Simulation summary

At the r2SCAN level, Nb4NiAs in P4/mcc shows a DOS within ~0.4 eV of E_F of 0.810 states/eV per atom.